[r2SCAN and r2SCAN+rVV10] orthorhombic Ba2La2Se5 [Cmce]: optical permittivity ε_opt = 6.48, ε_ionic = 10.7, index of refraction (n) = 2.55, optical birefringence = 0.120, normal-incidence reflectance below the band gap = 0.190, electronic part of the polarisability (αel) = 41.9 Å³ per formula unit